When the gas-phase reaction WCl2(NMe2)4 → WCl2(NMe2)3 + NMe2 is calculated with a collision-limit estimate on ωB97M(2)//PBE0-D3(BJ) (remark: not checked against measurements), the upper limit of log10 k∞ (k∞ in s⁻¹) at 200 °C is -2.5 and the upper limit of log10 k∞ (k∞ in s⁻¹) at 300 °C is 1.5.
When interstitial Ti in germanium (at the measured lattice, charge +2, spin 1, about C3v symmetry, nucleus: Ge with 4 Ge at 2.44 to 2.45 Å, 5.02 Å from the atom with the most spin, mean of 3 alike) is calculated with r2SCAN on HSE06 geometries (remark: a mean over unlike nuclei or directions; the isotropic part lacks core polarization), the a$_{iso}$(⁷³Ge) is -8.15 MHz and the uniaxial part (A∥ − A$_{iso}$)/2 of the Ge-73 hyperfine tensor is -0.10 MHz.
When interstitial H in 2H-tungsten(IV) sulfide (μ$_{tot}$(q = 0) = 1 μB, μ$_{tot}$(q = -1) = 0 μB) is calculated with HISS, the offset ΔQ of the potential energy curve minima for charge states 0 and -1 is 1.56 amu^½ Å and the largest single-atom relaxation between charge states 0 and -1 is 0.21 Å.
We ran TASK on N replacing O, plus added F, near the interface of an amorphous Al$_{2}$O$_{3}$ layer on amorphous InGaZnO$_{4}$ (2.5 Å into the a-InGaZnO$_{4}$ from interface 1) (remark: one site in one model; includes a wider rearrangement of the stack; an unsure charge correction; the same calculation in HSE06 missed its lab check) and found that its Fermi level above the amorphous InGaZnO$_{4}$ VBM at which charge states +4 and -2 have equal formation energy is 1.14 eV.
When an ordered monolayer of the carboxylic acid C5H10O2 (R-COOH → RCOO* + ½ H2, R = butyl) on unmodified platinum (111) (4.28 molecules per square nanometre, with 2 in the computational cell) is calculated with optB88-vdW on rev-vdW-DF2 geometries (remark: not checked against measurements; noisy by about 0.05 eV), the bare-surface work function Φ$_{0}$ is 5.99 eV.
We ran r2SCAN on HSE06 geometries on a pair made of a Nb-on-Zr substitution and a La-on-Zr substitution in monoclinic zirconium(IV) oxide (charge -1, spin 1/2, about C1 symmetry, nucleus: Nb with 7 O at 1.98 to 2.29 Å, part of the defect and with the most spin) (remark: transition-metal guests' couplings missed their lab check; the orbital term is left out, and may be large; in a test radical the isotropic part was over 25% off the all-electron value) and found that its dipolar ⁹³Nb hyperfine coupling T (A∥ = A$_{iso}$ + 2T) is -85.3 MHz.
We ran r2SCAN with semicore states on a Zn atom (bonded to 4 O at 1.96 to 1.99 Å) in amorphous In-Zn oxide (In:Zn = 1:2) (defect-free, quenched sample 6) (remark: such values missed their lab check; a learned potential made the glass) and found that its ⁶⁷Zn quadrupole coupling C_Q (eQV_zz/h) is -10.4 MHz.
When a Zn atom (with a share of the trapped electrons; neighbours O at 1.92 and 1.94 Å; nearest metal Zn at 2.39 Å; 1.74 Å from the defect) at an O vacancy with one H 3.9 Å away (charge -1; as H on metal; the missing O was bonded to 1 In and 3 Zn; the metals nearest to the vacant site are Zn at 1.5 Å, Zn at 1.7 Å, Zn at 1.8 Å, Zn at 2.6 Å and Zn at 2.9 Å) in amorphous In-Zn oxide (In:Zn = 1:3) is calculated with LAK on r2SCAN geometries (remark: such values missed their lab check; a learned potential made the glass; metals trap two of the electrons, and in HSE06 such forms are almost never as stable as charge +1), the ⁶⁷Zn quadrupole coupling C_Q (eQV_zz/h) is 45.0 MHz and the η$_{Q}$ is 0.26.
We ran ωB97M-V//ωB97X-D3(BJ) on the gas-phase dissociation LaEt3⁻ → LaEt2⁻ (rearranged) + C2H5 (remark: not checked against measurements) and found that its ΔE of dissociation at 0 K is 2.28 eV.
We ran r2SCAN+rVV10 on polar orthorhombic (Pca21) HfO$_{2}$ with Y on 12.5% of the cation sites and compensating vacancies on 3.12% of the O sites (coherently strained (001) film, +2% biaxial, disorder represented by one Hf$_{28}$Y$_{4}$O$_{62}$ quasirandom cell, single ferroelectric domain, 1-axis long, 3-axis parallel to the fluorite-referenced polarization) (remark: not checked against measurements) and found that its piezoelectric coefficient e$_{33}$ is -1.83 C/m2, its piezoelectric coefficient e$_{31}$ is -2.57 C/m2, its piezoelectric coefficient e$_{32}$ is -1.71 C/m2, its piezoelectric coefficient e$_{15}$ is -0.42 C/m2 and its piezoelectric coefficient e$_{24}$ is 0.40 C/m2.
When an O atom (neighbours Ga at 1.87 Å (which has 4 O), Ga at 1.88 Å (5 O), Zn at 1.96 Å (3 O)) in amorphous GaZnO_x (Ga/Zn = 2/1) (non-defective cell, melt-quench realization 4) is calculated with DFT-r2SCAN (remark: not checked against measurements; a learned potential made the glass), the initial-state contribution to the O 1s binding energy shift from the average over O atoms in the defect-free film is 0.22 eV.
When a pair made of an Y-on-Hf substitution and an Al-on-Hf substitution in monoclinic hafnium(IV) oxide (charge -1, spin 1/2, about C1 symmetry, nucleus: Hf with 7 O at 2.02 to 2.31 Å, 2.14 Å from the atom with the most spin) is calculated with DFT-HSE06 (remark: this charge is never the stable one; the isotropic part lacks core polarization), the smallest-magnitude principal value of the ¹⁷⁷Hf hyperfine tensor is -21.9 MHz, the ¹⁷⁷Hf principal hyperfine coupling constant (middle by magnitude) is -24.0 MHz and the hafnium-177 hyperfine interaction tensor eigenvalue farthest from zero is -25.2 MHz.
When a surface As atom (bonded to 2 Ga, and to O of the adsorbate; 1.2 Å above the adsorbate-free surface's top heavy atom) beside intact adsorbed O2 on pristine GaAs(110) (θ = 0.74 nm⁻²) is calculated with r2SCAN ΔSCF on r2SCAN+rVV10 geometries (remark: its lab check passed, but had no case like this; a bond of the surface opens), the ΔE$_{B}$(As 3d5/2) relative to the substrate line is 0.78 eV, the initial-state component of the As 3d5/2 binding energy shift with respect to the substrate line is 0.42 eV and the As 3d5/2 core-level shift from the substrate line (final-state part only) is 0.36 eV.
We ran DFT-r2SCAN on Bi at the Σ9 (114)[1-10] symmetric tilt grain boundary in bcc Mo (substituting on the most compressed Mo site, one solute atom per 0.84 nm²) (remark: this method missed its lab check) and found that its energy change on moving the solute from a substitutional site in bulk Mo to the segregation site is -0.70 eV.
We ran DFT-r2SCAN on a Mg-on-Ta substitution in tantalum(III) nitride (P-6m2) (remark: not checked against measurements) and found that its Mg impurity formation energy, referenced to bulk Mg and bulk Ta is 2.48 eV.
When an ordered monolayer of the thiol C10H5F17S (R-SH → RS* + H*, R = 1H,1H,2H,2H-perfluorodecyl, H* on a surface anion) on clean GaN(10-10) is calculated with optB88-vdW on rev-vdW-DF2 geometries (remark: this kind of calculation missed its lab check), the most favourable monolayer density in terms of energy per molecule (of 2.03, 2.43 and 3.04) is 2.03 molecules/nm².
We ran DFT-r2SCAN on a Ga atom (neighbours O at 1.88, 1.95, 2.03 and 2.11 Å; H at 1.55 Å; nearest metal Ga at 3.03 Å; 1.55 Å from the defect) at interstitial H (charge -1; as H on metal; nearest metals Ga at 1.6 Å, Ga at 2.7 Å, Ga at 3.2 Å, Ga at 3.2 Å and Zn at 3.4 Å) in amorphous GaZnO_x (Ga/Zn = 5/1) (remark: not checked against measurements; a learned potential made the glass; usually not the lowest form at this charge; includes a lasting rearrangement of the glass; without the cell's charged background, about 0.2 eV higher per unit of positive charge; with the core hole its sign may differ) and found that its initial-state contribution to the Ga 1s binding energy shift from the average over Ga atoms in the defect-free film is -0.50 eV and its initial-state Ga 1s core-level shift (CLS) from the same atom's binding energy in the pristine structure is -0.45 eV.
When neutral aqueous hydrolysis of SiF$_{3}$–OSi(OH)$_{3}$ (a cluster mimicking SiO$_{2}$) at the Si–O bond (2 additional explicit water molecules, pure water, associative mechanism) is calculated with ωB97M-V/C-PCM//B3LYP-D4 (remark: this method missed its lab check; the change with temperature is unreliable), the log10 of the pseudo-first-order Eyring rate constant per bond in s⁻¹ at 80 °C in pure water is 5.9 and the log10 of the pseudo-first-order Eyring rate constant per bond in s⁻¹ at 160 °C in pure water is 5.3.
We ran DFT-r2SCAN on Y on Hf's site next to Y on Zr's site in HfZrO4 (Pc) (polar orthorhombic phase, Hf and Zr in alternate (001) planes, charge 0, atom: Y with 8 O at 2.15 to 3.03 Å, part of the defect) and found that its Y Bader charge q (ground state) is 2.24 e.
We ran DFT-PBEsol on the (21-31) twin boundary in hcp Ru with Ag solute (1 solute atom per 0.93 nm²) (remark: the same calculation in r2SCAN missed its lab check) and found that its min E$_{seg}$ vs. substitutional solute in bulk Ru (E$_{seg}$ < 0: segregation favored) is -0.90 eV.
We ran harmonic transition-state theory on optB88-vdW//rev-vdW-DF2 on SiH$_{3}$Cl* → SiH$_{3}$* + Cl* on CsCl-type RuSi(110), Ru/Si termination, 6.2 CO per nm² precoverage (supercell area of 0.97 nm²) (remark: the same calculation in rev-vdW-DF2 missed its lab check on clean surfaces' barriers; it may split as it lands) and found that its log10(k$_{f}$/s⁻¹) at 200 °C is 4.0, its log10(k$_{f}$/s⁻¹) at 300 °C is 5.5 and its log10(k$_{f}$/s⁻¹) at 400 °C is 6.5.
When gaseous WH (name: tungsten monohydride) is calculated with binary-encounter-Bethe (BEB) theory on G0W0 levels//ωB97X-D3(BJ) (remark: not checked against measurements), the Maxwellian electron-impact ionization rate coefficient at T$_{e}$ = 2 eV is 1e-15 m³/s, the Maxwellian electron-impact ionization rate coefficient at T$_{e}$ = 3 eV is 5.5e-15 m³/s, the Maxwellian electron-impact ionization rate coefficient at T$_{e}$ = 5 eV is 2.4e-14 m³/s and the Maxwellian electron-impact ionization rate coefficient at T$_{e}$ = 10 eV is 8.6e-14 m³/s.
When W(C6H6)2(g) + 6 (CH3)2NNH2(g) → W(s) + 6 CH3NCH2(g) + 6 HCN(g) + 6 CH4(g) is calculated with r2SCAN+rVV10//rev-vdW-DF2 (remark: this method missed its lab check, putting depositions too far uphill), the reaction energy (electronic) is 2.83 eV, the free energy of reaction, ΔG$_{r}$, at 200 °C and a partial pressure of 1 bar for each gas is -7.14 eV, the free energy of reaction, ΔG$_{r}$, at 300 °C and a partial pressure of 1 bar for each gas is -8.94 eV and the free energy of reaction, ΔG$_{r}$, at 400 °C and a partial pressure of 1 bar for each gas is -10.75 eV.
When an ordered monolayer of the carboxylic acid C12H24O2 (R-COOH → RCOO* + ½ H2, R = undecyl) on unmodified aluminum (111) is calculated with optB88-vdW on rev-vdW-DF2 geometries (remark: not checked against measurements; a thicker slab binds a little more weakly; a small difference, which magnifies errors), the grafting energy per additional molecule between grafting densities of 3.63 and 4.15 nm⁻² (negative = favourable) is -3.4 eV and the grafting energy per additional molecule between grafting densities of 4.15 and 4.84 nm⁻² (negative = favourable) is -3.1 eV.
When an ordered monolayer of the carboxylic acid C12H24O2 (R-COOH → RCOO* + ½ H2, R = undecyl) on bare Au(111) (5.49 molecules per nm², 2 per cell) is calculated with BEEF-vdW on rev-vdW-DF2 geometries (remark: not checked against measurements; without the herringbone reconstruction), the grafting energy per molecule from the vapour onto the ungrafted surface (favourable when negative) is 0.10 eV and the bare-surface work function Φ$_{0}$ is 5.37 eV.
We ran PBE0-D3(BJ)/SMD//B3LYP-D4 on neutral aqueous hydrolysis of Si(OH)$_{2}$F–OSiH$_{3}$ (a cluster mimicking SiO$_{2}$) at the Si–O bond (4 additional explicit water molecules, pure water, associative mechanism) (remark: this method missed its lab check; the change with temperature is unreliable) and found that its log10 of the pseudo-first-order Eyring rate constant per bond in s⁻¹ at 80 °C in pure water is 2.9 and its log10 of the pseudo-first-order Eyring rate constant per bond in s⁻¹ at 160 °C in pure water is 2.9.
When an O atom (bonded to 1 In and 2 Ga; 3.13 Å from the defect) at an O vacancy (charge 0; the missing O was bonded to 2 In and 1 Ga; nearest metals In at 1.9 Å, In at 2.1 Å, Ga at 2.2 Å, In at 3.6 Å and In at 3.6 Å) in amorphous InGaO_x (In/Ga = 2/1) is calculated with DFT-r2SCAN (remark: such values missed their lab check; a learned potential made the glass; it may ionize in a larger cell), the C_Q(¹⁷O) is 6.11 MHz and the η$_{Q}$ is 0.45.
We ran DFT-PBEsol on the band of the Si-O stretch of OH bonded to Si (3 modes per cell) at the reacting site before the step O-H* + HfCl4 → O-HfCl3* + HCl on β-Si$_{3}$N$_{4}$(0001) with OH and NH coverages of 6.0 and 6.0 nm⁻² (1.5 nm² surface cell) and found that its ⟨d⟩ of the stretching bonds is 1.638 Å.
When an O atom (neighbours Ga at 1.79 Å (which has 4 O), In at 2.11 Å (5 O), In at 2.12 Å (6 O)) in amorphous InGaO_x (In/Ga = 1/1) (non-defective cell, melt-quench realization 5) is calculated with DFT-r2SCAN (remark: not checked against measurements; a learned potential made the glass), the initial-state contribution to the O 1s binding energy shift from the average over O atoms in the defect-free film is -0.21 eV.
When a pair made of a B vacancy defect and a C-on-B substitution in boron nitride (F-43m) (defect charge -2, Cs point symmetry) is calculated with RPBE at r2SCAN's lattice, the length of the shortest C–N bond at the defect center is 1.394 Å.
When an ordered monolayer of the thiol C11H22S (R-SH → RS* + ½ H2, R = undec-10-enyl) on bare Ni(111) (4.81 molecules per nm², 1 per cell) is calculated with rev-vdW-DF2 (remark: this kind of calculation missed its lab check; such changes were mostly too negative), the ΔWF upon coating is -1.76 eV.
We ran ωB97X-D3(BJ) (ωB97X-V for some structures) on vapor-phase Si$_{2}$H$_{6}$ addition to WOF$_{4}$ producing W(SiH$_{3}$O)(SiH$_{3}$)F$_{4}$ and found that its singlet TS entropy relative to isolated reactants (T = 298 K, p = 1 bar) is -163.2 J/(mol K) and its zero-point vibrational energy contribution to the enthalpy of activation from separated reactants along the singlet path is 7.7 kJ mol⁻¹.